First-principles data

hybrid DFT (HSE06) predicts that a (010)-oriented surface of Ag2CdSiS3Te (Cm) (thickness t = 15.7 Å) has a computed bandgap of 2.19 eV.
HISS predicts that an isolated sheet of ReOF2 (C2/m) (1L) has a computed bandgap of 0.00 eV.
DFT (PBEsol) gives a (101)-oriented surface of Zr4CuAs (P4/mcc) (thickness t = 6.2 Å) a computed bandgap of 0.00 eV.
hybrid DFT (HSE06) predicts that a (010)-oriented surface of Y6BSe3S2 (C2/m) (thickness t = 11.7 Å) has a computed bandgap of 0.00 eV.
r2SCAN-L predicts that Cd2SPo (I-42d) has a computed bandgap of 0.27 eV.
hybrid DFT (HSE06) predicts that a (110)-oriented surface of TiTaMoRh (F-43m) (thickness t = 8.8 Å) has a computed bandgap of 0.00 eV.
HSE12 gives a (11-20)-oriented surface of CdHg3Se2Te2 (R3m) (thickness t = 4.5 Å) a computed bandgap of 2.34 eV.
hybrid DFT (HSE06) predicts that Ta2MnFe7Cd2 (Pm) has a computed bandgap of 0.00 eV.
hybrid DFT (HSE06) gives the (10-10) surface of MgIn2P2 (P63/mmc) (13.6 Å film) a computed bandgap of 0.00 eV.
HISS predicts that the (100) surface of Al3AsSb2 (I-4m2) (4.3 Å film) has a computed bandgap of 2.27 eV.
hybrid DFT (HSE06) predicts that a (110) surface slab of CaLaZnIn (about 8 Å thick, with strontium in place of the outermost calcium) has a computed bandgap of 0.00 eV.
DFT (PBEsol) predicts that the (101) surface of La5Ag4Cu (P4/mmm) (10.8 Å film) has a computed bandgap of 0.00 eV.
evGW0@PBEsol gives Sr2Li2CuAgO4 (C2) a computed bandgap of 3.20 eV.
DFT (PBEsol) gives a (110)-oriented surface of Rh3CoGa4 (P4/mmm) (thickness t = 10.5 Å) a computed bandgap of 0.00 eV.
PBEsol+DMFT predicts that a (110)-oriented surface of NbCo2Ga (Fm-3m) (thickness t = 8.3 Å) has a computed bandgap of 0.00 eV.
rVV10 predicts that TeSe2 (C2) (remark: doubtful: it relaxed to a cell whose proportions differ from the given one's by over 8%) has a computed bandgap of 0.37 eV.